{"compound": "La2PdMgSb2O2", "space_group": "P-4m2", "method": "MACE-MPA-0 (machine-learned potential)", "lowest zone-center optical phonon frequency (negative if imaginary) [cm^-1]": 61.47}